[r2SCAN+U+rVV10] TlCrBr₃ (Pm3̄m, No. 221): avg. Bader vol. (Tl) = 32.2 Å³, avg. Bader vol. (Cr) = 11.6 Å³, avg. Bader vol. (Br) = 32.3 Å³
[r2SCAN+rVV10] Y₅HfSb₆ (C2/m, No. 12): D(EF) = 0.21 per eV per atom
[r2SCAN+rVV10] K4CeY3Se8 (R-3m): net magnetization = 0.06 μ_B/atom
[r2SCAN] NiPdZn₂ (P4/mmm, No. 123): avg. Bader vol. (Ni) = 12.5 Å³, avg. Bader vol. (Pd) = 16.3 Å³, avg. Bader vol. (Zn) = 11.3 Å³
[r2SCAN+rVV10] tin arsenide (I4mm, No. 107): formation energy per atom = -0.09 eV per atom
[r2SCAN+rVV10] ordered Cs₀.₅Rb₀.₅GaI₄ (R3̄, No. 148): atomic volume = 45.2 Å^3/atom
[r2SCAN+U+rVV10] K3Na3CrBr8 (C2/m): electron DOS effective mass = 4.2 m_0, effective density of states in the conduction band at 300 K = 2.1e+20 cm⁻³, separation between the lowest conduction band and the next one of the same spin = 2.09 eV, opposite-spin CB edge relative to the overall CB minimum = 1.81 eV, mh* = 7.8 m_0, valence-band density-of-states effective mass = 4.0 m_0
[r2SCAN] YIn₂Al (P4/mmm, No. 123): ⟨q_Bader⟩(Y) = 1.41 e, ⟨q_Bader⟩(In) = -0.57 e, ⟨q_Bader⟩(Al) = -0.28 e